Formula	Symmetry	Case	Theory	Remark	Result
monoclinic ordered Sb2Te0.5Se2.5	P2_1, No. 4	gap: G0W0, wavelength: 365, period: 100, width: 30, height: 150	Meep, on r²SCAN+rVV10 with the gap of G0W0@r²SCAN	-	wire-grid polarizer extinction ratio at 365 nm 60.6 dB; wire-grid transmission for the passed polarisation at 365 nm 58 %
cubic ErZr3Ru4	Im-3m, No. 229	gap: HSE06, wavelength: 365, period: 100, width: 30, height: 150	Meep, on r²SCAN+U	-	wire-grid polarizer extinction ratio at 365 nm 41.6 dB; wire-grid transmission for the passed polarisation at 365 nm 62 %
orthorhombic FePd15O16	Fmmm, No. 69	gap: HSE06, wavelength: 365, period: 100, width: 30, height: 150	Meep, on r²SCAN+U	-	wire-grid polarizer extinction ratio at 365 nm 20.0 dB; wire-grid transmission for the passed polarisation at 365 nm 65 %
tetragonal NaLi3Ag2BiSb	P-4m2, No. 115	-	Meep, on r²SCAN	-	wire-grid polarizer extinction ratio at 365 nm 42.1 dB; wire-grid transmission for the passed polarisation at 365 nm 63 %
orthorhombic Ni2AlB2	Cmmm, No. 65	-	Meep, on r²SCAN	-	wire-grid polarizer extinction ratio at 365 nm 24.1 dB; wire-grid transmission for the passed polarisation at 365 nm 66 %
rhombohedral Ni2Rh3O8	R-3m, No. 166	-	Meep, on r²SCAN+U	-	wire-grid polarizer extinction ratio at 365 nm 10.0 dB; wire-grid transmission for the passed polarisation at 365 nm 80 %
orthorhombic Ag3Ru4Te8SBr	Pmn2_1, No. 31	-	Meep, on r²SCAN+rVV10	-	wire-grid polarizer extinction ratio at 365 nm 42.2 dB; wire-grid transmission for the passed polarisation at 365 nm 62 %
tetragonal Ir2TiAl	I4/mmm, No. 139	-	Meep, on r²SCAN	-	wire-grid polarizer extinction ratio at 365 nm 43.7 dB; wire-grid transmission for the passed polarisation at 365 nm 62 %
CuRuSe4	P21/c	-	Meep, on r²SCAN	-	wire-grid polarizer extinction ratio at 365 nm 31.7 dB; wire-grid transmission for the passed polarisation at 365 nm 65 %
tetragonal ErScZr2Ru4	P4/mmm, No. 123	-	Meep, on r²SCAN	-	wire-grid polarizer extinction ratio at 365 nm 49.4 dB; wire-grid transmission for the passed polarisation at 365 nm 60 %
Ag3Ru4Te8Cl3	Pmn21	gap: HSE06, wavelength: 365, period: 100, width: 30, height: 150	Meep, on r²SCAN with the gap of HSE06	-	wire-grid polarizer extinction ratio at 365 nm 40.1 dB; wire-grid transmission for the passed polarisation at 365 nm 62 %
monoclinic MnB4 (manganese tetraboride)	P2_1/c, No. 14	gap: HSE06, wavelength: 365, period: 100, width: 30, height: 150	Meep, on r²SCAN	-	wire-grid polarizer extinction ratio at 365 nm 40.0 dB; wire-grid transmission for the passed polarisation at 365 nm 62 %
monoclinic Ti3Sn11O7	P2_1, No. 4	gap: HSE06, wavelength: 365, period: 100, width: 30, height: 150	Meep, on r²SCAN	-	wire-grid polarizer extinction ratio at 365 nm 40.1 dB; wire-grid transmission for the passed polarisation at 365 nm 63 %
tetragonal FeCo3Ga4	P4/mmm, No. 123	-	Meep, on r²SCAN	-	wire-grid polarizer extinction ratio at 365 nm 23.5 dB; wire-grid transmission for the passed polarisation at 365 nm 66 %
rhombohedral molybdenum(IV) sulfide	-	gap: HSE06, wavelength: 365, period: 100, width: 30, height: 150	an index that was given by hand	a lower bound, with an index that was given by hand	wire-grid polarizer extinction ratio at 365 nm 67.6 dB
tetragonal Hf2Ni2GaSb	I-42d, No. 122	-	Meep, on r²SCAN with the gap of HSE06	-	wire-grid polarizer extinction ratio at 365 nm 53.9 dB; wire-grid transmission for the passed polarisation at 365 nm 58 %
monoclinic Ti20Ge9Sb3	Pm, No. 6	-	Meep, on r²SCAN	-	wire-grid polarizer extinction ratio at 365 nm 25.7 dB; wire-grid transmission for the passed polarisation at 365 nm 66 %
orthorhombic ScHf2IrPt2SnBiSb	Imm2, No. 44	-	Meep, on r²SCAN with the gap of HSE06	-	wire-grid polarizer extinction ratio at 365 nm 52.9 dB; wire-grid transmission for the passed polarisation at 365 nm 59 %
Ca4Tm2Pb2CO	P4/mmm	gap: HSE06, wavelength: 365, period: 100, width: 30, height: 150	Meep, on r²SCAN	-	wire-grid polarizer extinction ratio at 365 nm 32.3 dB; wire-grid transmission for the passed polarisation at 365 nm 64 %
orthorhombic Sn3Se2S	Pnma, No. 62	-	Meep, on r²SCAN+rVV10 with the gap of HSE06	-	wire-grid polarizer extinction ratio at 365 nm 40.4 dB; wire-grid transmission for the passed polarisation at 365 nm 62 %
rhombohedral CuFe2PtO4	R-3m, No. 166	-	Meep, on r²SCAN+U	-	wire-grid polarizer extinction ratio at 365 nm 19.9 dB; wire-grid transmission for the passed polarisation at 365 nm 67 %
tetragonal Ta2W3Ge2Si8	P4/nmm, No. 129	-	Meep, on r²SCAN+rVV10	-	wire-grid polarizer extinction ratio at 365 nm 60.6 dB; wire-grid transmission for the passed polarisation at 365 nm 58 %
Bi3Ir8Sb5Se5S3	R3	-	Meep, on r²SCAN with the gap of HSE06	-	wire-grid polarizer extinction ratio at 365 nm 63.1 dB; wire-grid transmission for the passed polarisation at 365 nm 58 %
rhombohedral Bi3Ir8Sb5Se6S2	R3, No. 146	-	Meep, on r²SCAN with the gap of HSE06	a lower bound	wire-grid polarizer extinction ratio at 365 nm 67.6 dB